Calculated properties

BiCuO2 in P2/c
functional: PBEsol
theoretical least direct gap: 0.94 eV

GaCl3 in C2/m
functional: HSE06
theoretical least direct gap: 5.46 eV

cubic Na3Sb
functional: HSE06
theoretical least direct gap: 1.09 eV
lab value: Na3Sb (hexagonal, P63/mmc): band gap 1.1 eV (n-type photocathode)

NaReO2F4 in P-421m
functional: HSE06
theoretical least direct gap: 5.05 eV

Ag5PS4Cl2 in Amm2
functional: HSE06
theoretical least direct gap: 2.91 eV

Ta2Ir3ZnSb3 in Imm2
functional: HSE06
theoretical least direct gap: 0.68 eV
density: 12.93 g/cm³
energy above competing phases: -36 meV/atom

BaGaGeH in P3m1
functional: r2SCAN+rVV10
theoretical least direct gap: 0.63 eV

lanarkite-type Pb2MoO5
functional: HSE06
theoretical least direct gap: 4.07 eV

NbI2Cl3 in P-1
functional: HSE06
theoretical least direct gap: 2.04 eV

Sr2RhTaO6 in I4/m
functional: HSE06
theoretical least direct gap: 3.04 eV

Sc2OSI2 in P21/m
functional: HSE06
theoretical least direct gap: 2.81 eV

Sn(OH)2 in Fdd2
functional: r2SCAN+rVV10
theoretical least direct gap: 3.75 eV

Rb2AtI6Br in P1
functional: HSE06
theoretical least direct gap: 2.36 eV

TlSbTe2 in R-3m
functional: HSE06
theoretical least direct gap: 0.33 eV

Rb2Br3ClF2 in P4mm
functional: HSE06
theoretical least direct gap: 3.31 eV

TlBC4N4 in I41/a
functional: HSE06
theoretical least direct gap: 6.26 eV